Simulation summary

formula  case  functional  remark  result
Si(110) surface with H termination  reaction SiCl4(g) + H* → SiCl3* + HCl(g) (exchange with a surface group; the two bonds swap partners) at a surface Si atom, 1.25 nm² supercell  transition-state theory on rev-vdW-DF2//r2SCAN+rVV10  not checked against measurements; another reaction may be faster  log10(k/s⁻¹) from the adsorbed state at 800 °C 1.0
amorphous SiO2 with 4.1 OH per nm²  reaction O-H* + O-SiCl3* → (O)2SiCl2* + HCl (later ligand exchange; following O-H* + SiCl4 → O-SiCl3* + HCl; the grafted Si is bonded to one O of the surface), 1.45 nm² cell  transition-state theory on ωB97M-V//r2SCAN+rVV10 with a CCSD(T) cluster correction  r2SCAN+rVV10 missed its lab check on barriers; one patch of a glass that a learned potential made  base-10 logarithm of the barrier-crossing rate constant in s⁻¹ at 100 °C -5.1; base-10 logarithm of the barrier-crossing rate constant in s⁻¹ at 200 °C -1.6; base-10 logarithm of the barrier-crossing rate constant in s⁻¹ at 300 °C 0.6; base-10 logarithm of the barrier-crossing rate constant in s⁻¹ at 400 °C 2.1
Ge(100)-(2×1), with one H on each dimer atom  reaction Ge-H* + InMe3 → Ge-InMe2* + CH4 (ligand exchange on a hydrogen-ended surface), 1.28 nm² cell  transition-state theory on ωB97M-V//r2SCAN+rVV10 with a CCSD(T) cluster correction  not checked against measurements  log10(k/s⁻¹) from the adsorbed state at 300 °C 2.9; log10(k/s⁻¹) from the adsorbed state at 400 °C 4.3
2×1-reconstructed clean Si(001)  reaction AsH2C(CH3)3(g) → AsHC(CH3)3* + H* (dissociative adsorption; AsHC(CH3)3 goes to the Si atom and H to the Ge atom) at neighbouring atoms of two dimers in one row (bare Si and bare Ge), 2.36 nm² supercell  transition-state theory on RPBE//r2SCAN+rVV10  r2SCAN+rVV10 missed its lab check on barriers; a state with two lone dangling bonds may have a lower, spin-polarized form  log10(k/s⁻¹) from the adsorbed state at 400 °C 10.1; log10(k/s⁻¹) from the adsorbed state at 600 °C 10.7; log10(k/s⁻¹) from the adsorbed state at 800 °C 11.1; log10(k/s⁻¹) from the adsorbed state at 1000 °C 11.4
bare amorphous HfO2  etch step *OH + *OH → *O + H2O(g) (H2O forming from OH and a neighbouring OH; once the site has reacted with 2 HF), 1.19 nm² cell  transition-state theory on rev-vdW-DF2//r2SCAN+rVV10  not checked against measurements; one patch of a glass that a learned potential made; the initial surface may have a lower form; the products lie above the transition state  log10 of the first-order rate constant k (s⁻¹) for crossing the barrier at 25 °C -11.4; log10 of the first-order rate constant k (s⁻¹) for crossing the barrier at 250 °C -0.8; log10 of the first-order rate constant k (s⁻¹) for crossing the barrier at 600 °C 4.9
hydroxylated MgO(111), with 13.1 bridging OH per nm²  reaction O-Mg(C5H5)* + H2O → O-Mg(OH)* + CpH (co-reactant's ligand exchange; following O-H* + MgCp2 → O-Mg(C5H5)* + CpH; the grafted Mg is bonded to one O and two OH of the surface), 0.91 nm² cell  transition-state theory on HSE06-D3(BJ)//r2SCAN+rVV10  r2SCAN+rVV10 missed its lab check on barriers; a lower path may exist; the products lie above the transition state  log10(k/s⁻¹) from the adsorbed state at 300 °C 4.8; log10(k/s⁻¹) from the adsorbed state at 400 °C 6.1
Ge(111) surface with H termination  reaction Cl(g) + H* → HCl(g) (abstraction by a radical) at a surface Ge atom, 1.25 nm² supercell  transition-state theory on rev-vdW-DF2//r2SCAN+rVV10  r2SCAN+rVV10 missed its lab check on barriers  log10(k/s⁻¹) from the adsorbed state at 300 °C 10.8; log10(k/s⁻¹) from the adsorbed state at 400 °C 11.2; log10(k/s⁻¹) from the adsorbed state at 500 °C 11.5
clean GaAs(001) beta2(2x4)  reaction Ga(C2H5)3(g) → Ga(C2H5)2* + C2H5* (dissociative adsorption) at the two atoms of one dimer (bare As and bare As), dimer in the top layer, surface cell of 2.55 nm²  transition-state theory on r2SCAN+rVV10  this method missed its lab check on barriers  log10(k/s⁻¹) from the adsorbed state at 400 °C 4.0; log10(k/s⁻¹) from the adsorbed state at 550 °C 5.5; log10(k/s⁻¹) from the adsorbed state at 700 °C 6.6
clean InP(110)  reaction N (adatom) + P (top layer) → N (top layer) + P (adatom) (an adatom's exchange into the top layer), 1.47 nm² cell  transition-state theory on r2SCAN+rVV10  not checked against measurements; its electronic state is in doubt  log₁₀ of the first-order rate constant for crossing the barrier from an intermediate, in s⁻¹, at 400 °C -2.7; log₁₀ of the first-order rate constant for crossing the barrier from an intermediate, in s⁻¹, at 550 °C 0.2; log₁₀ of the first-order rate constant for crossing the barrier from an intermediate, in s⁻¹, at 700 °C 2.2
amorphous Ta2O5 with 4.7 OH per nm²  reaction O-H* + TaCl5 → O-TaCl4* + HCl (first ligand exchange), 1.27 nm² cell  transition-state theory on ωB97M-V//r2SCAN+rVV10  r2SCAN+rVV10 missed its lab check on barriers; one patch of a glass that a learned potential made; other bonds change too; the products lie above the transition state  log10(k/s⁻¹) from the adsorbed state at 100 °C 6.1; log10(k/s⁻¹) from the adsorbed state at 200 °C 7.7; log10(k/s⁻¹) from the adsorbed state at 300 °C 8.8; log10(k/s⁻¹) from the adsorbed state at 400 °C 9.5
otherwise H-covered Si(001)-2×1, with one Ga atom just under the site  reaction Si2H6(g) → SiH3* + SiH3* (dissociative adsorption) at the two atoms of one dimer (bare Si and bare Si), 2.36 nm² cell  transition-state theory on HSE06-D3(BJ)//r2SCAN+rVV10  r2SCAN+rVV10 missed its lab check on barriers  log10(k/s⁻¹) from the adsorbed state at 800 °C 10.2; log10(k/s⁻¹) from the adsorbed state at 1000 °C 10.6
otherwise adsorbate-free Ge(001)-(2×1)  reaction BH2* → BH* + H* (decomposition of an adsorbed fragment; the group's H moves to a surface Ge atom that is two bonds from its site, and its B atom bonds to a surface Sn atom that is bonded to its site) at the two atoms of one dimer (Ge-BH2 and Sn-H), 2.56 nm² supercell  transition-state theory on HSE06-D3(BJ)//r2SCAN+rVV10  r2SCAN+rVV10 missed its lab check on barriers; the surface rearranged as it relaxed  base-10 logarithm of the barrier-crossing rate constant in s⁻¹ at 300 °C -2.8; base-10 logarithm of the barrier-crossing rate constant in s⁻¹ at 400 °C -0.4; base-10 logarithm of the barrier-crossing rate constant in s⁻¹ at 500 °C 1.4
(0001)-oriented α-Al2O3 with a hydroxylated surface, 15.3 bridge-bonded OH per nm²  reaction O-H* + SiH2Cl2 → O-SiH2Cl* + HCl (first ligand exchange), 1.37 nm² supercell  transition-state theory on rev-vdW-DF2//r2SCAN+rVV10  r2SCAN+rVV10 missed its lab check on barriers; the products lie above the transition state  log10(k/s⁻¹) from the adsorbed state at 300 °C 10.5; log10(k/s⁻¹) from the adsorbed state at 400 °C 10.7
β-Si3N4(0001) with a mixed termination of 6.0 NH2 nm⁻² and 6.0 NH nm⁻²  etch step (*N)2(*NH)Si(OCH3) + HF(g) + H2O(g) → (*N)2(*NH)SiF + CH3OH(g) + H2O(g) (HF replacing OCH3, with H2O as the proton's relay), cell area 1.50 nm²  transition-state theory on r2SCAN+rVV10  this method missed its lab check on barriers; a lower path may exist  log10(k/s⁻¹) for barrier crossing from the adsorbed state at 25 °C -16.8; log10(k/s⁻¹) for barrier crossing from the adsorbed state at 250 °C -4.5; log10(k/s⁻¹) for barrier crossing from the adsorbed state at 600 °C 1.9
Ir(111) clean surface  reaction NMe2* → MeN=CH2* + H* (ligand's decomposition on a metal; following HNMe2 → NMe2* + H), 1.02 nm² supercell  transition-state theory on RPBE//r2SCAN+rVV10  -  base-10 logarithm of the barrier-crossing rate constant in s⁻¹ at 100 °C 7.4; base-10 logarithm of the barrier-crossing rate constant in s⁻¹ at 200 °C 8.5; base-10 logarithm of the barrier-crossing rate constant in s⁻¹ at 300 °C 9.2; base-10 logarithm of the barrier-crossing rate constant in s⁻¹ at 400 °C 9.8
(0001) surface of ruthenium carrying 4.0 F per nm² on the terrace  etch step *RuO + *F → RuOF(g) (the Ru is an adatom, and takes F from the terrace), 1.01 nm² supercell  transition-state theory on rev-vdW-DF2//r2SCAN+rVV10  not checked against measurements; a higher saddle may lie on the way; a structure isn't fully relaxed; its electronic state is in doubt; the products lie above the transition state  log10 of the first-order rate constant k (s⁻¹) for crossing the barrier at 25 °C 3.5; log10 of the first-order rate constant k (s⁻¹) for crossing the barrier at 250 °C 7.6; log10 of the first-order rate constant k (s⁻¹) for crossing the barrier at 600 °C 9.8
(100) surface of copper carrying 1.0 I per nm² on the terrace  etch step *CuI + *I → CuI2(g) (the Cu is an adatom, and takes I from the terrace), 1.01 nm² supercell  transition-state theory on rev-vdW-DF2//r2SCAN+rVV10  not checked against measurements; a higher saddle may lie on the way; the products lie above the transition state  log10 of the first-order rate constant k (s⁻¹) for crossing the barrier at 25 °C 9.7; log10 of the first-order rate constant k (s⁻¹) for crossing the barrier at 250 °C 10.7; log10 of the first-order rate constant k (s⁻¹) for crossing the barrier at 600 °C 11.3